Computed values

Crystal  Symmetry  System  Functional  Result
tetragonal Cs3CoCl5  I4/mcm, tetragonal  (100) facet, terminated by Cs over 2 Cl  r²SCAN+U+rVV10  outer atoms move out from slab middle (Cs) 0.03 Å
monoclinic Sc2Se3 (scandium(III) selenide)  C2/m, monoclinic  substitutional Br impurity at the Se site, site multiplicity 4, Wyckoff letter i, coordinates 0.26, 0, 0.75  r²SCAN with HSE06 band edges  transition level above valence band (+1/0) 1.39 eV; transition level below conduction band (+1/0) 0.01 eV
triclinic Sr2CrN3  P-1, triclinic  substitutional P impurity at the N site, site multiplicity 2, Wyckoff letter i, coordinates 0.13, 0.35, 0.74  r²SCAN with HSE06 band edges  unpaired electrons (charge 0) 0.00; unpaired electrons (charge -1) 1
hexagonal Ca10V3O12(PO4)3F2  P-6, hexagonal  (10-11) facet, terminated by O over half a layer of Ca, O, O and CaOP, from the bulk band edges  r2SCAN  electron affinity 2.37 eV